Computed values

orthorhombic Nb<sub>2</sub>H<sub>3</sub> (No. 43), spin-orbit: if heavy / linear response in r²SCAN / electron-phonon coupling λ 1.07
LiMg3Ti2B12 (P6mm), spin-orbit: if heavy / linear response in r²SCAN / electron-phonon coupling λ 0.54
orthorhombic Bi<sub>2</sub>Na (No. 65) / linear response in PBEsol / electron-phonon coupling λ 0.94
orthorhombic rhodium germanide (RhGe) (No. 62), spin-orbit: if heavy / linear response in r²SCAN / electron-phonon coupling λ 0.63
hexagonal InY<sub>3</sub>N<sub>2</sub> (No. 194) / linear response in r²SCAN / electron-phonon coupling λ 0.57
monoclinic Y<sub>6</sub>N<sub>5</sub> (No. 12) / linear response in r²SCAN / electron-phonon coupling λ 0.23
hexagonal GaNb<sub>2</sub>N (No. 194), spin-orbit: if heavy / linear response in r²SCAN / electron-phonon coupling λ 0.41
tetragonal Nb<sub>3</sub>B<sub>2</sub> (No. 127) / linear response in r²SCAN / electron-phonon coupling λ 0.21
hexagonal Al<sub>5</sub>Nb (No. 190), spin-orbit: if heavy / linear response in r²SCAN / electron-phonon coupling λ 0.94
rhombohedral Nb<sub>5</sub>Ta<sub>2</sub>Hf (No. 160) / linear response in r²SCAN / electron-phonon coupling λ 1.16
tetragonal Sc<sub>4</sub>BC<sub>4</sub> (No. 139), spin-orbit: if heavy / linear response in r²SCAN / electron-phonon coupling λ 0.30
monoclinic Nb<sub>2</sub>Ti (No. 11) / linear response in r²SCAN / electron-phonon coupling λ 1.21
orthorhombic Zr<sub>2</sub>Sc (No. 71), spin-orbit: if heavy / linear response in r²SCAN / electron-phonon coupling λ 0.97
rhombohedral InRh<sub>3</sub>Ca<sub>2</sub> (No. 166), spin-orbit: if heavy / linear response in r²SCAN / electron-phonon coupling λ 0.52
trigonal Sc<sub>2</sub>YSe<sub>3</sub> (No. 164) / linear response in PBEsol / electron-phonon coupling λ 0.87
ScZr2N3 (P-3m1) / linear response in r²SCAN / electron-phonon coupling λ 0.68